Simulation summary

formula, case, theory, Al-As distance (bond to the leaving group) [Å], magnitude of the imaginary frequency [cm-1]
the third transition state in the aqueous oxidation of the Al-As bond of Al(OH)2(H2O)-AsH2 (a cluster model of AlAs) by Br2, "3 further explicit waters, etchant at 1 mol/L, multistep oxidation; at this point: Al-As breaks", B3LYP-D4/C-PCM, 2.860, 48